Calculated properties

crystal  symmetry  functional  result
AgCuTeBr6  R3, No. 146  r²SCAN+D4  m*e along the lightest axis 2.43 m_0; m*e along the heaviest axis 3.69 m_0; DOS effective mass of electrons mde 10.13 m_0; energy separation to the next conduction band at the CBM 0.29 eV; smallest vertical gap to the next band up among states near the conduction band edge 0.04 eV; hole effective mass in the lightest direction 2.10 m_0
Ag3RhNb2S6  R-3m, No. 166  r²SCAN  m*e along the lightest axis 0.46 m_0; m*e along the heaviest axis 0.54 m_0; DOS effective mass of electrons mde 2.03 m_0; energy separation to the next conduction band at the CBM 0.78 eV; smallest vertical gap to the next band up among states near the conduction band edge 0.40 eV; hole effective mass in the lightest direction 0.43 m_0
Rb2Pb2O3  R-3m, No. 166  a calculation of effective masses (r²SCAN on HSE06's structure, without spin-orbit coupling)  m*e along the lightest axis 0.42 m_0; m*e along the heaviest axis 0.61 m_0; DOS effective mass of electrons mde 0.81 m_0; energy separation to the next conduction band at the CBM 0.00 eV; smallest vertical gap to the next band up among states near the conduction band edge 0.00 eV; average hole effective mass 0.38 m_0
Ga2SnO4  Ama2  PBEsol  m*e along the lightest axis 0.81 m_0; m*e along the heaviest axis 1.35 m_0; DOS effective mass of electrons mde 1.43 m_0; energy separation to the next conduction band at the CBM 0.59 eV; smallest vertical gap to the next band up among states near the conduction band edge 0.34 eV; hole effective mass in the lightest direction 1.59 m_0
HfTiSeS5  Pm, No. 6  r²SCAN+rVV10  m*e along the lightest axis 0.10 m_0; m*e along the heaviest axis 34.45 m_0; DOS effective mass of electrons mde 2.16 m_0; energy separation to the next conduction band at the CBM 0.33 eV; smallest vertical gap to the next band up among states near the conduction band edge 0.21 eV; abs(Ec↑ − Ec↓) 0.00 eV
bismuth thioiodide (BiSI)  C2/m, No. 12  a calculation of effective masses (r²SCAN on r²SCAN+D3's structure, without spin-orbit coupling)  m*e along the lightest axis 0.22 m_0; m*e along the heaviest axis 0.69 m_0; DOS effective mass of electrons mde 0.31 m_0; energy separation to the next conduction band at the CBM 0.83 eV; smallest vertical gap to the next band up among states near the conduction band edge 0.73 eV; average hole effective mass 1.26 m_0
LiBiO2  P21/m  r²SCAN+rVV10  m*e along the lightest axis 0.23 m_0; m*e along the heaviest axis 1.68 m_0; DOS effective mass of electrons mde 0.72 m_0; energy separation to the next conduction band at the CBM 0.28 eV; smallest vertical gap to the next band up among states near the conduction band edge 0.01 eV; hole effective mass in the lightest direction 0.30 m_0
TlReO4  I41/a  a calculation of effective masses (r²SCAN on HSE06+D3's structure, without spin-orbit coupling)  m*e along the lightest axis 0.99 m_0; m*e along the heaviest axis 10.57 m_0; DOS effective mass of electrons mde 4.51 m_0; energy separation to the next conduction band at the CBM 0.53 eV; smallest vertical gap to the next band up among states near the conduction band edge 0.37 eV; abs(Ec↑ − Ec↓) 0.00 eV
CaAl2C2  P-3m1  r²SCAN  m*e along the lightest axis 0.29 m_0; m*e along the heaviest axis 1.72 m_0; DOS effective mass of electrons mde 1.32 m_0; energy separation to the next conduction band at the CBM 3.69 eV; smallest vertical gap to the next band up among states near the conduction band edge 2.62 eV; hole effective mass in the lightest direction 0.67 m_0
KCuZrS3  Cmcm, No. 63  PBE  m*e along the lightest axis 0.317 m_0; m*e along the heaviest axis 7.805 m_0; DOS effective mass of electrons mde 2.242 m_0; energy separation to the next conduction band at the CBM 0.12 eV; hole effective mass in the lightest direction 0.296 m_0; effective hole mass mh* along the direction of largest mass 23.59 m_0
Li2PbO2  Fdd2  PBE  m*e along the lightest axis 0.455 m_0; m*e along the heaviest axis 0.624 m_0; DOS effective mass of electrons mde 0.496 m_0; energy separation to the next conduction band at the CBM 0.70 eV; hole effective mass in the lightest direction 1.445 m_0; effective hole mass mh* along the direction of largest mass 2.571 m_0